Calculated properties

We ran r2SCAN on Fe7 Ta6 (R-3m) and found that its computed band gap is 0.00 eV.
When Ru1 Ta2 W1(211) surface (Fm-3m) is calculated with r2SCAN, the surface energy is 3.33 J/m2.
When monoclinic GaTe (C2/m) is calculated with AMSET (on r2SCAN's bands), the mobility of electrons in the cell is 195.4 cm²/(V s) and the mobility of holes in the cell is 71.9 cm²/(V s).
We ran r2SCAN on half-Heusler ScAuSn (F-43m) and found that its formation energy is -0.85 eV/atom.